We ran rev-vdW-DF2 on the dissociation of adsorbed TiI₂ into adsorbed TiI and adsorbed I on the Si-terminated (021) surface of C49-TiSi₂ (indexed with a < c < b) and found that its Ti-I distance in the transition state (breaking bond) is 2.97 Å, its magnitude of the transition state's imaginary frequency (rigid slab) is 9 cm-1, its net Bader charge on the adsorbate in the transition state is 0.30 e and its zero-point correction to the forward barrier is -0.01 eV.